crystal; space group; case; method; remark; result
CdLi4P2; R-3m; neutral Li monovacancy (6-fold site), 28-atom supercell, elemental reference states; SCAN; doubtful: it includes the strain energy of another functional's geometry; formation energy E_f 2.24 eV
SnPb4Se2Te3; C2/m; -; r2SCAN meta-GGA; -; shortest interatomic contact 3.064 Å
MoPtPd; -; (110) film, about 11 Å thick (on the ordered crystal's own axes); GGA-PBEsol; -; "lattice parameter a 4.782 Å; cell length b 8.206 Å; mean NN distance 2.652 Å; thickness between the outermost atoms 9.089 Å"
ordered Hf0.5Zr0.5Ga; I-4m2; -; HSE06 hybrid DFT; -; electronic density of states near the Fermi level (within about 0.2 eV) 0.368 states/eV per atom
Pd3Pt12V; P4/mmm; Fe incorporated on the Pt sublattice (site 2 of 5), x_Fe = 8.33%; GGA-PBEsol; -; "electronic density of states near the Fermi level (within about 0.4 eV) 1.092 states/eV per atom; spin polarization around the Fermi energy -3.62 %; net μ_spin per cell 5.41 Bohr magnetons; max. atomic spin moment ms 3.291 Bohr magnetons"
PbLi2F6; R3; Ni incorporated on the Li sublattice (site 1 of 2), substitution level 1/8; HSE06 hybrid DFT; doubtful: the moment doesn't fit the electron count, so bands are partly filled on this k-mesh; "theoretical largest energy gap near the Fermi level 2.934 eV; theoretical occupied-unoccupied gap 0.000 eV; net μ_spin per cell 2 Bohr magnetons; max. atomic spin moment ms 1.793 Bohr magnetons"
Ru3Te8; R-3; I incorporated on the Te sublattice (3-fold site), substitution level 1/24; r2SCAN meta-GGA; -; "lattice parameter a 9.347 Å; c 10.92 Å; avg. dopant–NN distance (3 neighbors) 2.793 Å; lattice volume change on a per-atom basis 0.276 %"
CaScCuSe3; P21/m; -; GGA-PBEsol; doubtful: the gap is so narrow that the bands may be inverted; orientationally averaged effective hole mass (harmonic average) 0.545 mₑ